Simulation summary

PBEsol run on TiTa2Nb5 (space group I4/mmm), V substituting for Ti, 1 in 4 finished: density of states within about 0.4 eV of the Fermi energy = 1.471 states/eV per atom